Simulation summary

formula & case & method & remark & result \\
\hline
OH-terminated a-Al$_2$O$_3$ (rearranged) after substitution of Br for 0.9 OH per nm² & reaction OH(surface) + HBr(g) → Br(surface) + H2O(g), A = 1.11 nm² per surface cell & HSE06//r2SCAN+rVV10 & not checked against measurements; one patch of a glass that a learned potential made & cumulative average reaction energy up to this coverage, starting from zero -0.37 eV \\
OH-terminated a-SiO$_2$ (rearranged) after substitution of F for 0.7 OH per nm² & reaction OH(surface) + HF(g) → F(surface) + H2O(g), A = 1.45 nm² per surface cell & HSE06//r2SCAN+rVV10 & not checked against measurements; one patch of a glass that a learned potential made & cumulative average reaction energy up to this coverage, starting from zero -0.38 eV \\
Mo(110) slab, initially bare, with Br surface coverage of 10.7 atoms per square nanometre & reaction Br(g) → Br(surface), A = 0.84 nm² per surface cell & RPBE//r2SCAN+rVV10 & r2SCAN+rVV10 missed its lab check & cumulative average reaction energy up to this coverage, starting from zero -2.49 eV \\
hydroxylated anatase-phase TiO$_2$(001), 4.7 terminal OH per nm², after adsorbing 3.1 HCl per nm² & reaction HCl(g) → HCl(surface, split or whole), A = 1.28 nm² per surface cell & RPBE//r2SCAN+rVV10 & not checked against measurements & cumulative average reaction energy up to this coverage, starting from zero -0.32 eV; mean ΔE$_{rxn}$ from 1.6 nm⁻² up to this coverage -0.31 eV \\